Calculated properties

Q: What does revPBE give for the (100) face of TiWO5 [Pmn21, No. 31] (3.8 Å slab) (remark: doubtful: it includes the strain energy of another functional's geometry)?
A: The surface energy is 0.32 J/m2.

Q: What does SevenNet-0 (machine-learned potential) give for the (001) face of B33 ZrNi (6.0 Å slab)?
A: The surface energy is 1.66 J/m2.

Task: estimate the DFT (PBE) result for the (11-20) face of CoAg [P-6m2, No. 187] (9.5 Å slab).
Answer: surface energy 0.84 J/m2

Q: What does PET-MAD-S 1.6 (machine-learned potential) give for the (0001) face of ω-Zr [P6/mmm, No. 191] (14.7 Å slab)?
A: The surface energy is 2.29 J/m2.
As measured, Zr (α (hcp), P63/mmc) has a mean surface energy of 1.9 J/m².